Within HSE06, GeSiTe3 [P2_1/c] is found to have a calculated band-gap energy of 0.96 eV.
Within r2SCANh, Zr3TiGe4O12 [Pm] is found to have a formation energy from the elements of -2.56 eV/atom.
Cd2(SO4)(OH)2 [C2/c] was studied in Boltzmann equation in r2SCAN, where its mean phonon Γ/ω (r2SCAN, 300 K) equals 8.7 %.
Within r2SCAN+rVV10, La4O4Se2S [Amm2] is found to have a total magnetic moment per atom of 0.00 μB/atom.
Within r2SCAN+rVV10, TaV4Sb4 [I4/m] is found to have a largest atom-resolved magnetic moment of 1.35 μB, a saturation magnetisation μ_0M_s of 0.00 T, an abs(P(EF)) of 0.00 % and a min(E_non-FM) − EFM of -55 meV per magnetic atom.
Within r2SCAN with independent particles and HSE06's gap, at long wavelengths, Cd4BeS5 [I-4] (gap: HSE06, wavelength: 589, thickness: 30) is found to have a static refractive index in the independent-particle approximation of 2.30 and a Δn(ω→0) in the IPA of 0.009.
rutile zinc(II) fluoride was studied in r2SCAN0, where its εs equals 7.1.
Lu2C [R-3m] was studied in vdW-DF-cx, where its volume per atom equals 20.0 Å3/atom.
Y3RuGe2 [Pnma] was studied in r2SCAN, from the Fermi surface, where its mean plasma energy ħω_p equals 1.48 eV.
Cs3MnBr5 [I4/mcm] was studied in r2SCAN, where its bulk modulus B0 equals 11 GPa.
Within HSEsol, In2TeSe [R3m] (remark: without LO-TO splitting) is found to have a top zone-centre optical mode of 218 cm⁻¹.
Within r2SCAN, V4Co2N [Fd-3m] is found to have a formation energy from the elements of -0.55 eV/atom.